Calculated properties

the gas-phase reaction AlCl2(NiPr2) → AlCl2(NHiPr) + propene
functional: r2SCAN-D4//PBE0-D3(BJ)
remark: not checked against measurements
one-step activation enthalpy at 298 K: 277.2 kJ/mol

periclase (MgO), Mg-site Ge, q = +2, defect density 1×10²⁰ cm⁻³, without phonon-carrier scattering
functional: PBEsol (partly with r2SCAN force constants) + T-matrix and Boltzmann transport
remark: the same calculation in r2SCAN missed its lab check on dopants that give free carriers; the defect's scattering is probably a little low
κ$_{ph}$ at T = 200 K: 61.5 W m⁻¹ K⁻¹
κ$_{ph}$ at T = 400 K: 32.1 W m⁻¹ K⁻¹
κ$_{ph}$ at T = 600 K: 21.2 W m⁻¹ K⁻¹

reaction Ru(Me-amd)2(CO)2(g) → Ru(s) + 9/2 C(s) + CO2(g) + 2 N2(g) + 9/2 CH4(g), Me-amd: N,N'-dimethylacetamidinate
functional: rev-vdW-DF2
remark: this method missed its lab check, putting depositions too far uphill
electronic energy change of the reaction, ΔE: -3.36 eV
Gibbs free energy of reaction at 200 °C and 1 bar partial pressure of each gas: -7.67 eV
Gibbs free energy of reaction at 300 °C and 1 bar partial pressure of each gas: -8.46 eV
Gibbs free energy of reaction at 400 °C and 1 bar partial pressure of each gas: -9.24 eV

the reaction Mo(PhEt)2* + O* → Mo(PhEt)* + cyclo[C(CH2CH3)(O)CHCHCHCHCH]* on Mo(110) precovered with 4.6 O per nm², 1.75 nm² cell, PhEt: ethylbenzene
functional: RPBE//rev-vdW-DF2
remark: the clean surface's value is doubtful; only an estimate, as no saddle converged; the clean surface's cell may differ in width; it binds differently on the clean surface
difference in gas-referenced transition-state energy between the covered and clean surfaces (covered − clean): 0.63 eV

monoclinic HfO$_2$, space group P21/c, doped with aluminum (12.5% of cation sites) and containing 3.12% compensating oxygen vacancies, coherent with the (001) plane of the polar phase at -2% biaxial strain, in its own most stable orientation, one SQS supercell (Hf$_{28}$Al$_4$O$_{62}$)
functional: DFT (r2SCAN)
remark: not checked against measurements
computed band gap E$_g$ (counting any defect levels): 4.49 eV

hydrogenated amorphous silicon carbonitride (a-SiCN:H, 39 at.% H, Si$_{36}$N$_{22}$C$_{28}$H$_{54}$ cell), reaction Si-C + HBr → Si-Br + H-C of one molecule with one Si-C bond, TS at a single typical site (before reaction: bond length 1.87 Å, Si under attack with 1 N and 3 C neighbors, departing C with 2 H and 2 Si at 105°, 113° and 117° to the bond)
functional: r2SCAN+rVV10
remark: the glass is a bond-switching model; other bonds change too; the highest of 2 saddles
partial charge of the attacked silicon from Bader analysis: 2.68 e
QTAIM charge of the leaving C atom: -0.80 e
Bader charge of the bromine from the molecule: -0.64 e
net atomic charge of the transferred H from Bader analysis: -0.07 e

reaction Ir(MeCp)(cod)* → Ir(cyclo[C(CH2)CHCHCHCH])(cod)* + H* on Ir(111) precovered with 1.2 (MeCp) per nm², 1.61 nm² cell, cod: 1,5-cyclooctadiene
functional: rev-vdW-DF2
remark: this method missed its lab check on clean surfaces' barriers; any barrier to entering the layer is left out
E$_{TS}$ relative to the gas-phase reactant: -0.29 eV

hcp Hf (11$\bar{2}$7)[1$\bar{1}$00] symmetric tilt grain boundary
functional: DFT (r2SCAN)
remark: not checked against measurements; may depend on the cell's size
work of separation (W$_{sep}$): 3.32 J/m2

gas-phase dissociative ionization e⁻ + ZnMe(dmae) → Zn(dmae) + CH3⁺ + 2 e⁻, dmae: 2-dimethylaminoethoxo
functional: B2GP-PLYP-D3(BJ)//ωB97X-D3(BJ)
remark: not checked against measurements
thermodynamic threshold (T = 0 K): 12.90 eV

gas-phase dissociative electron attachment e⁻ + SiCpH3 → SiCpH2⁻ (rearranged) + H
functional: r2SCAN-D4//ωB97X-D3(BJ)
remark: not checked against measurements
thermodynamic threshold (T = 0 K): 2.21 eV

GaAs [F$\bar{4}$3m], Mg substituting for Ga at the (110) antiphase boundary, laterally displaced from the ideal structure, net charge -1 e (e > 0)
functional: r2SCAN (VASP)
magnesium Bader net charge at the nearest site to the fault plane: 1.5 e
d$_{min}$(Mg–Ga) at the site closest to the fault plane: 2.520 Å
off-center displacement of Mg at the site closest to the fault plane: 0.14 Å
Bader charge on Mg in the bulk-like region far from the fault: 1.5 e
shortest Mg–As bond length far from the fault: 2.532 Å
off-site shift Δr(Mg) at a site remote from the fault: 0.00 Å

polar orthorhombic (Pca21) Hf0.5Zr0.5O2 with Ti on 6.25% of the cation sites, (111) film at +3% biaxial strain, one quasi-random Hf15Zr15Ti2O64 cell, lowest unconstrained path found for polarization reversal in 32 formula units
functional: r2SCAN+rVV10
saddle-point volume per cation site: 34.07 Å3
computed band gap E$_g$ (at the transition state): 3.63 eV

amorphous SiOCN containing 11 atomic percent hydrogen (modeled as Si$_{40}$O$_{40}$N$_{18}$C$_{10}$H$_{14}$), reaction Si-C + H2 → Si-H + H-C of one molecule with one Si-C bond, at one 1.98 Å bond picked for a low transition state, with the attacked Si bonded to 2 O, 1 N and 1 C, and the leaving C to 2 H and 2 Si at angles of 97°, 109° and 140° to the bond, in the product
functional: r2SCAN+rVV10
remark: the glass is a bond-switching model
leaving-group distance d(Si–C_lg) at the attacked Si: 3.45 Å
Si–H distance (attacked atom to the molecule's attacking atom): 1.46 Å
attacking hydrogen–transferred hydrogen separation: 2.02 Å
distance between the leaving-group carbon and the transferring hydrogen: 1.09 Å

bare β-Si$_3$N$_4$ (0001) surface, surface N atom (bonded to 2 Si, and to Hf of the adsorbate; 0.2 Å below the adsorbate-free surface's top heavy atom; one of 3 alike) beside intact adsorbed Hf(NMe2)4, adsorbate coverage of 0.67 per nm²
functional: PBEsol ΔSCF on r2SCAN+rVV10 geometries
remark: its lab check passed, but had no case like this; the surface is metastable, as it has a lower form; partly dissociated, with a bond stretched by over 18%
E$_B$(N 1s) (adsorbate-free surface E$_{vac}$ = 0, calibrated to one experimental line): 402.20 eV
N 1s BE shift from the substrate signal: -0.61 eV

α-Al$_2$O$_3$ [R$\bar{3}$c], O-site S, spin magnetic moments of 1 and 0 μB in charge states +1 and 0, respectively
functional: HSE06 + one-dimensional multiphonon theory
remark: one charge is never the lowest (negative U); such values missed their lab check badly, and real capture can be far faster
direct multiphonon hole capture cross-section at 300 K, charge state 0: 4.9e-16 cm²
direct multiphonon hole capture cross-section at 150 K, charge state 0: 6.2e-16 cm²
direct multiphonon hole capture cross-section at 450 K, charge state 0: 4.8e-16 cm²
direct multiphonon hole capture coefficient at 300 K for the defect in charge state 0: 3.9e-09 cm³/s
activation energy of the hole capture cross section near 300 K for charge state 0: 0.00 eV

a-InGaZnO$_4$ (cooling rate 270 K/ps), Zn atom (bonded to 4 O; 3.92 Å from the defect) at an O vacancy (charge +2; the missing O was bonded to 2 Ga and 1 Zn; nearest metals Ga at 2.1 Å, Ga at 2.7 Å, Zn at 2.7 Å, Ga at 3.4 Å and Zn at 3.9 Å)
functional: HSE06 on r2SCAN geometries
remark: such values missed their lab check; a learned potential made the glass
C_Q (e²qQ/h) of ⁶⁷Zn: -27.8 MHz

L12 Al3Sc [Pm-3m], Hf on Sc's site
functional: RPBE
remark: not checked against measurements
relaxation volume: -1.6 Å3
dE_f/dε for biaxial strain in the (001) plane, tension positive: 13 meV/%
dE_f/dε (uniaxial stress ∥ [100], tensile ε > 0): 5 meV/%

polar orthorhombic (Pca21) Hf0.5Zr0.5O2, (001) film at 0% biaxial strain, one quasi-random Hf16Zr16O64 cell, uniform polarization reversal with oxygen crossing the cation planes, through Pbcm
functional: r2SCAN+rVV10
saddle-point volume per cation site: 32.65 Å3
computed band gap E$_g$ (at the transition state): 4.70 eV

a Si dangling bond (backed by two Si and one O) near the interface of Al2O3 on Si(001), 0.6 Å into the Si from interface 1, the upper (001) face of Si against Al2O3
functional: TASK
remark: one site in one model; the same calculation in HSE06 failed its lab check
effective correlation energy U_eff at charge state 0: 0.03 eV

AlAs [F$\bar{4}$3m], intrinsic-type stacking fault on the (111) plane, free-electron density of 2×10²⁰ /cm³
functional: HSE06 on r2SCAN geometries
remark: not checked against measurements
fault energy per unit area: 28.9 mJ/m²

Gd-doped polar orthorhombic ZrO$_2$ (Pca2₁) with Gd on 6.25% of cation sites and charge-compensating vacancies on 1.56% of O sites, no applied stress, one quasirandom Zr$_{30}$Gd$_2$O$_{63}$ supercell, single-domain homogeneous reversal by way of the T phase (P4_2/nmc)
functional: HSE06 on r2SCAN+rVV10 geometries
remark: 4f levels left out
computed band gap E$_g$ (at the transition state): 5.28 eV

amorphous In-Ga-Zn-O (In:Ga:Zn = 4:1:1), Zn atom (bonded to 4 O; 2.44 Å from the defect) at an O vacancy holding two H (charge +2; as one H on metal and a hydroxyl; the missing O was bonded to 3 In and 1 Zn; nearest metals Zn at 1.9 Å, In at 2.1 Å, In at 2.2 Å, In at 2.4 Å and In at 3.6 Å)
functional: LAK on r2SCAN geometries
remark: such values missed their lab check; a learned potential made the glass
C_Q (e²qQ/h) of ⁶⁷Zn: -18.5 MHz

Ir(001)/P4mm-BaTiO$_3$(001)/Ir(001) junction in short circuit, 17 cation planes thick, ending in BaO, fcc Ir strained to fit the film, abrupt single-domain model
functional: r2SCAN+rVV10
remark: not checked against measurements; carriers spilled into the film in r2SCAN+rVV10, so barriers and fields reflect a pinned band edge, not the interface
normal component of the zero-field polarisation for the structure at the film's mid-thickness: 42.2 μC/cm2
electric displacement field at the center of the film: 43.9 μC/cm2

gas-phase dissociative ionization e⁻ + tmeda → (CH3)2NCH2CH2N(CH2)CH3⁺ + H + 2 e⁻, parent molecule: tetramethylethylenediamine
functional: PBE0-D3(BJ)//ωB97X-D3(BJ)
thermodynamic threshold (T = 0 K): 8.89 eV